Hf2N2Te [P63/mmc]
functional: r2SCAN meta-GGA
cell volume per atom: 16.3 Å3/atom